Formula & Case & Method & Shortest Ta–Sb bond length, q = +1 [Å] & Distance of the Ta atom from the lattice site, charge +1 [Å] & Shortest Ta–Sb bond length, q = 0 [Å] & Distance of the Ta atom from the lattice site, charge 0 [Å] \\
\hline
zinc-blende AlSb & Ta_{Al} center & DD-RSH-CAM & 2.71 & 0.10 & 2.72 & 0.05 \\